ordered Ta0.25Nb0.75Mn2 [P1] was studied in r2SCAN, where its electrons per atom (filled shells, Ta 5d) equals 4.1, its band centre from the Fermi level (filled shells, Ta 5d) equals -2.06 eV, its electrons per atom (filled shells, Nb 4d) equals 4.4, its band centre from the Fermi level (filled shells, Nb 4d) equals -1.99 eV, its electrons per atom (filled shells, Mn 3d) equals 5.7 and its band centre from the Fermi level (filled shells, Mn 3d) equals -2.86 eV.
Ba2ZnScSe5 [Cmc21] was studied in r2SCAN+rVV10, where its elastic constant (C11) equals 87.1 GPa, its elastic constant (C12) equals 27.2 GPa, its elastic constant (C13) equals 37.3 GPa, its elastic constant (C22) equals 47.9 GPa, its elastic constant (C23) equals 33.0 GPa and its elastic constant (C33) equals 59.1 GPa.
YRhPt4 [Cmmm] was studied in r2SCAN (remark: metallic, and in good metals electrons carry most of the heat), where its bulk over shear modulus equals 2.41, its longitudinal sound speed equals 4.59 km/s, its transverse sound speed equals 2.37 km/s, its mean sound speed equals 2.66 km/s, its Debye temperature equals 303 K and its minimum lattice thermal conductivity equals 0.76 W/(m K).
CaMg5Sn2 [Immm] was studied in r2SCAN, where its mean Bader charge (Ca) equals 1.39 e and its mean Bader charge (Sn) equals -3.14 e.
Within r2SCAN, PrTaO4 [P2_1/c] is found to have an electron density of states mass of 3.1 m_e, an effective density of conduction states at 300 K of 1.4e+20 per cm³, a distance to the next conduction band of 0.00 eV, a hole mass of 4.2 m_e, a hole density of states mass of 6.4 m_e and an effective density of valence states at 300 K of 4.1e+20 per cm³.
Within r2SCAN, Y3Pd2Al [P4/mmm] is found to have a shear modulus of 32.7 GPa, a Young's modulus of 86.6 GPa, a Poisson ratio of 0.32, a density of 6.31 g/cm³, a hydrostatic bulk modulus of 82.1 GPa and a universal anisotropy index of 0.39.
Zn4InGaO7 [P6_3/mmc] was studied in r2SCAN shifted to the HSE06 gap, where its refractive index at 589 nm (across c) equals 1.99 and its refractive index at 589 nm (along c) equals 1.98.
Within r2SCAN+U, FrEuW2O8 [C2/c] is found to have a hole mass (at 3° from the normal to the ab plane) of 1.6 m_e, a hole mass (at 3° from a) of 2.9 m_e and a hole mass (along b) of 3.5 m_e.